Simulation summary

SiO₂(101) (α-cristobalite, 4.9 single silanols/nm²), band of the O-H stretch of hydrogen-bonded OH bonded to Si (the higher in wavenumber of 2 such; one mode per cell) at the reacting site after the step Hf-O-H* + InMe3 → Hf-O-InMe2* + CH4 (earlier: HfCl4 binds at O-H and loses Cl as HCl, then H2O replaces the grafted group's Cl with OH, releasing HCl (three times)), cell area 1.6 nm² / DFT-PBEsol (remark: such values missed their lab check in r2SCAN+rVV10; noisy force constants; the product may have lower forms) / harmonic vibrational frequency: 3105 cm-1
molybdenite (MoS₂) (#194), N_S–W_Mo, 2H polytype, at the measured lattice, charge -1, Cs symmetry, local vibrational mode: the 3rd highest of 4 / DFT-r2SCAN / harmonic frequency: 548 cm-1 / harmonic LVM frequency (defect nitrogen as ¹⁵N instead of ¹⁴N): 531 cm-1
ferroelectric orthorhombic HfO₂, N_O–Zr_Hf, charge +3, at a 3-fold site of O, C1 symmetry, local vibrational mode: the 2nd highest of 2, mainly a stretch of O-N / PBEsol at r²SCAN's lattice (remark: its lab check passed, but had no case like this; may lie within the host's longitudinal optical band) / harmonic frequency: 812 cm-1
(0001) face of beta-Si₃N₄ carrying 6.0 NH₂ sites and 6.0 NH sites per nm², band of the antisymmetric C-H stretch of CH3 bonded to N (the higher in wavenumber of 2 such; 2 modes per cell) at the reacting site after the step N-Hf(NH2)(NMe2)2* + NH3 → N-Hf(NH2)2(NMe2)* + HNMe2 (earlier: Hf(NMe2)4 binds at N-H and loses NMe2 as HNMe2, then NH3 replaces the grafted group's NMe2 with NH2, releasing HNMe2), cell area 1.5 nm² / rev-vdW-DF2 (remark: such values missed their lab check in r2SCAN+rVV10; the product may have lower forms) / mean harmonic wavenumber weighted by IR intensity: 2984 cm-1
otherwise H-covered Si(110), band of the umbrella of GeH3 bonded to Si (2 modes per cell) at the reacting site after the step Ge2H6(g) → GeH3* + GeH3* (at two top atoms that face each other across a trough (bare Si and bare Si)), 1.3 nm² cell / DFT-PBEsol (remark: the product may have lower forms) / mean harmonic wavenumber weighted by IR intensity: 730 cm-1
bare Mo(110), band of the bend of CH bonded to two C and two Mo (mixed with the bend of CH bonded to two C and Mo; C-C stretch of CH bonded to two C and Mo; the 4th highest in wavenumber of 7 such; 2 modes per cell) at the reacting site before the step C5H5* → C5H4* + H* (earlier: Cp is adsorbed alone), 1.1 nm² cell / r²SCAN+rVV10 (remark: such values missed their lab check in r2SCAN+rVV10) / mean harmonic wavenumber weighted by IR intensity: 1032 cm-1
clean TiN(100), band of the antisymmetric Hf-Cl stretch of Cl bonded to Hf and Ti (one mode per cell) at the reacting site after the step HfCl4 → HfCl3* + Cl*, cell area 1.2 nm² / DFT-PBEsol (remark: such values missed their lab check in r2SCAN+rVV10; the product may have lower forms) / harmonic vibrational frequency: 352 cm-1
sphalerite-type ZnS(110) with a 2:1 mix of molecular and dissociated (SH + H) H₂S, totaling one molecule per surface Zn, band of the scissor of SH2 bonded to Zn (the lower in wavenumber of 2 such; one mode per cell) at the reacting site after the step S-H* + SiMe3(NMe2) → S-SiMe3* + HNMe2, cell area 1.2 nm² / r²SCAN+rVV10 (remark: the product may have lower forms) / harmonic vibrational frequency: 1134 cm-1 / harmonic vibrational frequency upon H-to-D isotopic substitution: 816 cm-1
cubic BAs (#216), C_As–C_As, charge 0, Cs symmetry, local vibrational mode: the 2nd highest of 12 found about its light atoms / PBEsol at r²SCAN's lattice (remark: the structure may be metastable in r2SCAN; further local modes may be missing) / harmonic frequency calculated in the 64-atom host supercell with one k-point: 892 cm-1
4H-SiC, B_Si–Mg_Si, 4H polytype, charge 0, C1 symmetry, local vibrational mode: the highest of 3, mostly of atoms other than the defect's B, in a phonon gap / PBEsol at r²SCAN's lattice (remark: its lab check passed, but had no case like this; the ground state's spin is unsure) / harmonic frequency: 703 cm-1
AlN(10-10) with all Al on-top sites singly occupied by NH₂ and all N on-top sites by H, band of the symmetric N-H stretch of hydrogen-bonded NH2 bonded to Al (one mode per cell) at the reacting site before the step N-H* + N-Hf(NH2)3* → (N)2Hf(NH2)2* + NH3 (earlier: HfCl4 binds at N-H and loses Cl as HCl, then NH3 replaces the grafted group's Cl with NH2, releasing HCl (three times)), cell area 0.9 nm² / rev-vdW-DF2 / harmonic vibrational frequency: 3305 cm-1
HfSiO4 (I41/amd), F on O's site next to Ti on Hf's site, charge -1, Cs symmetry, local vibrational mode: the only one, mainly a stretch of Si-F, in a phonon gap / HSE06 at r²SCAN's lattice (remark: its lab check passed, but had no case like this) / harmonic frequency: 760 cm-1
Ru(0001) covered by a quarter monolayer of hcp-hollow O in a (2×2) structure, band of the antisymmetric deformation of CH3 bonded to Pt (mixed with the bend of CH bonded to two C and Pt; 6 modes per cell) at the reacting site after the step Pt(MeCp)Me3 → C9H15Pt* + H* (Pt(MeCp)Me3 dissociates at a C-H bond of the ring's methyl), cell area 1.0 nm² / r²SCAN+rVV10 (remark: such values missed their lab check in r2SCAN+rVV10; the product may have lower forms) / mean harmonic wavenumber weighted by IR intensity: 1452 cm-1 / harmonic vibrational frequency upon H-to-D isotopic substitution: 1056 cm-1
zinc-blende GaAs (#216), As_Ga–Si_Ga, charge +1, Cs symmetry, local vibrational mode: the 2nd highest of 3 / RPBE at r²SCAN's lattice (remark: the cell may be too small) / harmonic frequency calculated in the 64-atom host supercell with one k-point: 386 cm-1
a-InGaZnO₄ terminated by OH at an areal density of 6.9 nm⁻², band of the Ti-O stretch of O bonded to Ga and Ti (one mode per cell) at the reacting site after the step O-H* + TiCl4 → O-TiCl3* + HCl, cell area 1.2 nm² / r²SCAN+rVV10 (remark: such values missed their lab check in r2SCAN+rVV10; one small patch, and a learned potential made the glass; the product may have lower forms) / harmonic vibrational frequency: 867 cm-1 / harmonic vibrational frequency upon H-to-D isotopic substitution: 867 cm-1
α-SnO, Hᵢ–Hᵢ, charge +2, C1 symmetry, local vibrational mode: the 3rd highest of 6, a bend or wag of H across its bond to O / RPBE at r²SCAN's lattice (remark: the structure may be metastable in r2SCAN) / harmonic frequency: 1004 cm-1
Ir(111), with a quarter layer of O in fcc hollows (2×2), band of the antisymmetric C-H stretch of CH3 bonded to Pt (6 modes per cell) at the reacting site after the step Pt(MeCp)Me3 → C9H15Pt* + H* (Pt(MeCp)Me3 dissociates at a C-H bond of the ring's methyl), cell area 1.0 nm² / rev-vdW-DF2 (remark: such values missed their lab check in r2SCAN+rVV10; the product may have lower forms) / mean harmonic wavenumber weighted by IR intensity: 3032 cm-1
wurtzite GaN (P63mc), B on Ga's site next to interstitial Li, charge +1, Cs symmetry, local vibrational mode: the 3rd highest of 9, in a phonon gap / PBEsol at r²SCAN's lattice (remark: its lab check passed, but had no case like this) / harmonic frequency: 515 cm-1
periclase (MgO), B_Mg–Ga_Mg, charge +2, Cs symmetry, local vibrational mode: the highest of 4 / PBEsol at r²SCAN's lattice (remark: its lab check passed, but had no case like this) / harmonic frequency: 1139 cm-1
α-Al₂O₃ (#167), C_Al–Zn_Al, charge +1, C1 symmetry, local vibrational mode: the 3rd highest of 3, mostly of atoms other than the defect's C / RPBE at r²SCAN's lattice (remark: its lab check passed, but had no case like this) / harmonic frequency: 1031 cm-1
3C-GaP, O_P–Si_Ga, charge 0, Cs symmetry, local vibrational mode: the 4th highest of 6, in a phonon gap / DFT-r2SCAN (remark: its lab check passed, but had no case like this) / harmonic frequency: 293 cm-1 / ¹⁸O-labelled mode wavenumber in the harmonic approximation (label replacing the ¹⁶O of the defect): 289 cm-1 / wavenumber ν̃ in the harmonic approximation (Si-30 replacing Si-28 on the defect's Si site): 292 cm-1